| compound | method | result |
|---|---|---|
| ZrSi(001)/BaCu2O2(100) interface, coincidence cell 2 | r2SCAN+rVV10 | shortest film–substrate distance 2.00 angstrom; interface dipole potential step ΔV 1.17 eV |
| Cu3Al(021)/hexagonal Si3N4(10-10) interface | r2SCAN+rVV10 | shortest film–substrate distance 1.90 angstrom; interface dipole potential step ΔV -0.580 eV |
| NbAu2(11-20)/FeP2(101) interface | r2SCAN+rVV10 | shortest film–substrate distance 2.39 angstrom; interface dipole potential step ΔV 0.223 eV |
| SrMg(110)/TiO2(101) [I41/amd] interface | r2SCAN+rVV10 | shortest film–substrate distance 1.99 angstrom; interface dipole potential step ΔV -2.08 eV |
| NiMnSb(110)/RbH(100) interface, coincidence cell 3 | r2SCAN+rVV10 | shortest film–substrate distance 1.59 angstrom; interface dipole potential step ΔV 3.36 eV |
| Pnma Ni2Si(001) on C2/m BaBiO3(111) | r2SCAN+rVV10 | shortest film–substrate distance 1.62 angstrom; interface dipole potential step ΔV 0.443 eV |
| LiPd(10-11)/YFeO3(110) interface | r2SCAN+rVV10 | shortest film–substrate distance 1.82 angstrom; interface dipole potential step ΔV 0.789 eV |
| fcc Co(100)/Ba2MgWO6(100) interface | r2SCAN+rVV10 | shortest film–substrate distance 1.96 angstrom; interface dipole potential step ΔV 0.269 eV |
| LiCoO2(10-14)/Cu3TaSe4(100) interface | r2SCAN+rVV10 | shortest film–substrate distance 1.85 angstrom |
| ZrSi2(010)/BaSrTi2O6(110) [perovskite (100)] interface | r2SCAN+rVV10 | shortest film–substrate distance 2.13 angstrom; interface dipole potential step ΔV -0.668 eV |
| Ag(111)/InSiTe3(0001) interface | r2SCAN+rVV10 | shortest film–substrate distance 2.82 angstrom; interface dipole potential step ΔV -0.0711 eV |
| Fm-3m Pt(100) on I4/mcm BaTe2(100) | r2SCAN+rVV10 | shortest film–substrate distance 2.50 angstrom; interface dipole potential step ΔV 1.32 eV |